When a freestanding (100)-oriented nonpolar Pbcn ZrO2 thin film with a thickness of 6 cation layers (indexed on a 5.0 × 5.6 × 5.2 Å cell, with 2 H2O taken up on each face per 29 Å² cell) is calculated with HSE06 on r2SCAN+rVV10 geometries (remark: not checked against measurements; the Pbcn crystal isn't quite a minimum; sensitive to the arrangement of H), the size of the vacuum-level shift from one face to the other is 0.00 eV and the ionisation energy change ΔIE from the bare film (bulk band-edge reference, two-face average) is -2.00 eV.
We ran r2SCAN+rVV10 on a free-standing Hf0.5Zr0.5O2 slab (parent phase: monoclinic P21/c, orientation: (110), cation layers: 8) (Hf and Zr in alternate planes, with 5 H2O taken up on each face per 38 Å² cell) (remark: not checked against measurements; some molecules are loosely bound and turn easily; sensitive to the arrangement of H) and found that its size of the vacuum-level shift from one face to the other is 0.24 eV and its ionisation energy change ΔIE from the bare film (bulk band-edge reference, two-face average) is 0.59 eV.
We ran r2SCAN on r2SCAN+rVV10 geometries on a T-phase (P42/nmc) HfO2 (110) film with 6 layers of metal ions and vacuum on both sides (indexed on a 3.6 × 3.6 × 5.2 Å cell, with 1 HF taken up on each face per 26 Å² cell) (remark: not checked against measurements; it may have no barrier to the lower form; sensitive to the arrangement of H; only metastable) and found that its size of the vacuum-level shift from one face to the other is 0.02 eV.
We ran r2SCAN+rVV10 on a free-standing (100) film of 8 cation layers cut from anatase (I41/amd) TiO2 (2×1 cell, with 4 HF taken up on each face per 72 Å² cell) (remark: not checked against measurements; sensitive to the arrangement of H) and found that its size of the vacuum-level shift from one face to the other is 0.00 eV and its ionisation energy change ΔIE from the bare film (bulk band-edge reference, two-face average) is 0.62 eV.
We ran r2SCAN+rVV10 on a free-standing (0001) film of 6 cation layers cut from α (corundum, R-3c) Ga2O3 (indexed on a 5.0 × 5.0 × 13.4 Å cell, with 1 HF taken up on each face per 22 Å² cell) (remark: not checked against measurements; sensitive to the arrangement of H) and found that its size of the vacuum-level shift from one face to the other is 0.00 eV and its ionisation energy change ΔIE from the bare film (bulk band-edge reference, two-face average) is 2.53 eV.
When an unsupported (10-10) slab of corundum-type α-Al2O3 (space group R-3c) containing 12 cation layers (indexed on a 4.8 × 4.8 × 13.0 Å cell, with 3 NH3 taken up on each face per 62 Å² cell) is calculated with r2SCAN+rVV10 (remark: not checked against measurements; sensitive to the arrangement of H), the size of the vacuum-level shift from one face to the other is 0.00 eV.
When a free-standing (10-10) film of 6 cation layers cut from wurtzite (P63mc) AlN (2×1 cell, with 2 HF taken up on each face per 31 Å² cell) is calculated with PBEsol on r2SCAN+rVV10 geometries (remark: not checked against measurements; sensitive to the arrangement of H), the size of the vacuum-level shift from one face to the other is 0.01 eV.